MgCu2-type BaPd2 (r2SCAN-relaxed structure) was studied in LAK, where its average Fermi velocity equals 4.66 ×10⁵ m/s.